Calculated properties

crystal  symmetry  theory  result
In3Ga3As5Sb  Pm, no. 6  GGA-PBE  mean As–neighbor distance (4 nearest neighbors) 2.603 Å
SbAsNb2O8  Pm  PBE+D3(BJ)  mean As–neighbor distance (4 nearest neighbors) 1.960 Å; mean Sb–neighbor distance (4 nearest neighbors) 2.145 Å